C11b MoSi2 (212) twin boundary / RPBE (remark: not checked against measurements) / work of separation 2.59 J/m²
Cu(100)-supported Ru4 cluster, non-reacted adsorption configuration / RPBE (remark: the same calculation in r2SCAN+rVV10 missed its lab check; its magnetic state differs between methods) / energy of the heaped or upright form less the flat-lying form 2.11 eV